W(110) surface with a 1/2 ML (2×1) oxygen overlayer in threefold sites, surface W atom (bonded to O and 10 W, and to Cl of the adsorbate; 1.2 Å below the adsorbate-free surface's top heavy atom; one of 2 alike) beside reacted SiMe3Cl (split into C3H9Si (on O) and Cl (on W)), surface coverage 0.88 nm⁻² by r2SCAN ΔSCF on r2SCAN+rVV10 geometries (remark: its lab check passed, but had no case like this; other products may be lower) → W 4f7/2 binding energy (referenced to the Fermi level, calibrated to one measured line) 31.56 eV, ΔE$_{B}$(W 4f7/2) relative to the substrate line 0.17 eV, initial-state term of ΔE$_{B}$(W 4f7/2) relative to the substrate line 0.34 eV, final-state contribution to the W 4f7/2 core-level shift relative to the substrate peak -0.17 eV